Q: What does B3PW91 give for Mo3WS4Se4 (Pm)?
A: The calculated band gap is 1.9 eV.

Task: estimate the PBEsol result for MnFe4Ni5 (P4/m).
Answer: volume 11 Å³/atom

Q: What does HSE06+D3 give for WMoS3Te (Pm)?
A: The mean spacing of the layers is 6.597 Å.

Q: What does PBEsol give for the (100) surface of K2MgSnTe4 (I-42m) (4.3 Å film)?
A: The ionization energy is 5.5 eV.

Q: What does HSE06+D3 give for HfZr2TiS8 (P2)?
A: The lattice constant a is 5.969 Å, the lattice constant b is 7.176 Å, the lattice constant c is 6.208 Å, the density is 4.154 g/cm³, the mean distance to the nearest neighbour is 2.477 Å and the β of the conventional cell is 90.12 °.

Task: estimate the HSE06 result for MnFe4PtNi4 (P4mm).
Answer: density of states within about 0.2 eV of the Fermi level 0.434 states/eV per atom, spin polarisation near the Fermi level -47.53 % and largest spin moment on one atom 3.878 μB

Q: What does r2SCAN give for a neutral Au vacancy (site 3 of 3) in Sr2Au4ZnGe3 (P-4m2) (30-atom cell, from the pure elements)?
A: The defect formation energy is 1.4 eV.

Task: estimate the PBEsol result for a (010) film of TiW2NbO8 (about 10 Å thick (on the ordered crystal's own axes), with Se for the outermost O).
Answer: mean distance to the nearest neighbour 1.980 Å, height between the outermost atoms 11.24 Å and distance from a replaced site to the nearest atom of the rest of the film 2.437 Å

Task: estimate the PET-OMAD-S (machine-learned potential) result for Pt_{Au} (site 2 of 3) in Sr2Au4InSn3 (C222) (1-in-12 replacement).
Answer: substitution energy -0.3 eV

Task: estimate the HISS result for a two-dimensional (2D) nanosheet of W3Mo2S6Se4 (Cm) (1 ML).
Answer: mean electron mass 0.33 m_e

Task: estimate the AM05 result for the (001) surface of PbO2 (Pnma) (11.3 Å film).
Answer: ionization energy 7.4 eV

Task: estimate the HSE06 result for SrYAgSSe2 (Cmcm).
Answer: calculated smallest direct gap 2.662 eV

Task: estimate the r2SCAN+D3(BJ) result for CaBiBS4 (P-1).
Answer: lattice constant a 6.142 Å, lattice constant b 7.141 Å and lattice constant c 8.507 Å

Q: What does HSE06 give for Rb5CoTeO2 (P4/mmm) (remark: doubtful)?
A: The calculated widest gap near the Fermi level is 1.903 eV.

Task: estimate the PET-OMAD-S (machine-learned potential) result for the (010) surface of LaIrZn (Pnma) (8.3 Å thick film).
Answer: surface energy 1.2 J/m2

Task: estimate the r2SCAN result for Mo substituting for Cr in TiCr2 (Fd-3m) (1 in 16).
Answer: density of states within about 0.4 eV of the Fermi level 0.616 states/eV per atom

Q: What does r2SCAN give for the (001) surface of IrBiO4 (P21/c) (7.3 Å film)?
A: The density of states within about 0.2 eV of the Fermi level is 0.583 states/eV per atom.

Q: What does SevenNet-0 (machine-learned potential) give for MgHg2Zn3Te6 (Cm)?
A: The energy of formation is -0.4 eV/atom.

Q: What does HSE06 give for V_{Mn}⁰ (site 2 of 2) in LaMn4Se8 (R-3m) (26-atom supercell)?
A: The net spin moment of the cell is 23 μB and the largest spin moment on one atom is 4.049 μB.

Q: What does HISS give for Fe3Pd4Co (I4/mmm)?
A: The calculated band gap is 0.0 eV.

Task: estimate the HSE12 result for In2Ga3P5 (C2).
Answer: calculated widest gap near the Fermi level 2.405 eV and calculated gap between filled and empty levels 2.405 eV
In experiments on Ga0.6In0.4P (alloy, F-43m), the optical gap is 1.85 eV (continuous film 3-3.5 nm thick on GaP(111), made by In ion implantation and annealing, optical absorption edge extrapolation).

Task: estimate the HSE06 result for the (100) surface of Sb2OS2 (antimony oxysulfide) (Cmc21) (3.9 Å thick film) (remark: doubtful: the cells may differ in a second way, such as a distortion that only some of them made, so their differences needn't come from the stated change).
Answer: ionization energy 6.0 eV

Task: estimate the HISS result for the (11-20) surface of BaCeN2 (P63/mmc) (7.3 Å thick film).
Answer: calculated band gap 1.5 eV

Q: What does PBEsol give for Y on the Ra site in RaAl2Te4 (I422, #97) (1 in 4) (remark: doubtful)?
A: The substitution energy is 1.9 eV.

Q: What does r2SCAN give for Co_{Nb}⁰ in Nb2Co3Cu (R-3m) (24-atom supercell)?
A: The spin polarisation near the Fermi level is -4.01 % and the largest spin moment on one atom is 1.765 μB.

Task: estimate the r2SCAN result for a neutral Ge vacancy (next to 4 Sn) in Sn2GeSi (Cm) (24-atom cell).
Answer: mean outward shift of the defect site's first shell of neighbours -0.262 Å and largest shift of a host atom 0.550 Å

Q: What does r2SCAN give for V_{Ni}⁰ in LaScNi2Sn2 (C2/m) (24-atom cell, chemical potentials of the pure elements)?
A: The defect formation energy is 1.0 eV.

Task: estimate the LDA result for ScZr9In2 (P4/mmm).
Answer: density of states within about 0.4 eV of the Fermi level 1.182 states/eV per atom

Task: estimate the SevenNet-l3i5 (machine-learned potential) result for Sr3Pd4Bi2Sb2 (P-3m1).
Answer: shear modulus (Hill average) 16.80 GPa, Young's modulus (Hill average) 45.75 GPa, elastic constant C11 90.74 GPa, elastic constant C12 51.05 GPa, elastic constant C13 46.10 GPa and elastic constant C33 53.91 GPa

Task: estimate the HSE06 result for the (11-20) surface of Cs2LiCrBr6 (P-3m1) (11.2 Å thick film).
Answer: net moment 0.3 μB/atom

Q: What does LDA give for vanadium at the Se position (site 2 of 2) in 3R-gallium(II) selenide (1-in-14 replacement) (remark: doubtful: it includes the strain energy of another functional's geometry)?
A: The substitution energy is 4.6 eV.

Q: What does HSE12s give for the (001) surface of SrPd4Si2 (P42/mnm) (3.8 Å thick film)?
A: The work function is 3.6 eV.